Simulation summary

Formula, Symmetry, Case, Method, Remark, Result
RuRhPt2Al4, P4mm, -, r2SCAN+SOC, -, electronic density of states near the Fermi level (within about 0.2 eV) 0.262 states/eV per atom
double perovskite Sr2LuNbO6 (010), -, 8.7 Å film, r2SCAN+D3(BJ), -, surface energy per unit area 1.47 J/m2
YbSn3, Pm-3m, "(111) surface, 8.0 Å film", SevenNet-l3i5 (machine-learned potential), -, surface energy per unit area 0.36 J/m2
Ca2Au2Zn, P4/mbm, "(100) surface, 7.3 Å film", hybrid DFT (HSE06), doubtful: it includes the strain energy of another functional's geometry, surface energy per unit area 0.73 J/m2
Y5Ir4Pd, P4/mmm, "neutral Ir-on-Pd antisite, 40-atom cell", DFT (r2SCAN), -, electronic density of states near the Fermi level (within about 0.4 eV) 0.445 states/eV per atom
orthorhombic Sc5Si2Sb, "Fmmm, No. 69", "Ta_Sc (4-fold site), 1 in 20", OFR2, -, electronic density of states near the Fermi level (within about 0.4 eV) 1.129 states/eV per atom
PtPd3Ag2, -, "slab cut parallel to the (001) plane, about 8 Å thick (on the ordered crystal's own axes), with Cu for the outermost Ag", hybrid DFT (HSE06), -, electronic density of states near the Fermi level (within about 0.2 eV) 0.622 states/eV per atom
hexagonal Ti3Ir2Ge3, "P-62m, No. 189", -, MACE-MPA-0 (machine-learned potential), -, formation enthalpy -0.62 eV/atom
trigonal WTiC2, "P31m, No. 157", -, hybrid DFT (HSE06), -, computed energy gap 0.00 eV
Y3ScAg2, P4/mmm, "(110) surface, 5.0 Å film", HSE03, -, computed energy gap 0.00 eV
rhombohedral CuBiSeTe, "R-3m, No. 166", -, TM, -, computed minimum vertical band gap 0.453 eV
BaPd2Ge, P63/mmc, "neutral Ge vacancy, 32-atom cell", DFT (LDA), -, electronic density of states near the Fermi level (within about 0.4 eV) 0.548 states/eV per atom